crystal, space group, functional, remark, result
Li4Ca5Pt4, I4/m, r2SCAN, -, plasma frequency 2.66 eV; rms Fermi velocity 3.65 ×10⁵ m/s; resistivity times mean free path 28.1 ×10⁻¹⁶ Ω m²; lowest plasma frequency 2.46 eV; highest plasma frequency 3.03 eV; resistivity times mean free path along best axis 23.0 ×10⁻¹⁶ Ω m²
AgMnIrO₆, P-31c, r2SCAN, "metallic, and in good metals electrons carry most of the heat", bulk over shear modulus 3.11; longitudinal sound speed 4.57 km/s; transverse sound speed 2.17 km/s; mean sound speed 2.44 km/s; Debye temperature 323 K; minimum lattice thermal conductivity 0.98 W/(m K)
Rb₄Y₃NpS₈, R-3m, r2SCAN+rVV10, -, magnetic moment 0.25 μB per atom
Ti₂RhIr, Fm-3m, r2SCAN, -, reflectance (450 nm) 47 %; reflectance (550 nm) 44 %; reflectance (633 nm) 39 %; reflectance (650 nm) 39 %